Simulation summary

zinc-blende GaP (F-43m), Cd on Ga's site next to N on P's site, charge -1, C3v symmetry; RPBE at r2SCAN's lattice; average N–Ga bond length (3 bonds of the defect N, 64-site supercell, single k-point): 2.001 Å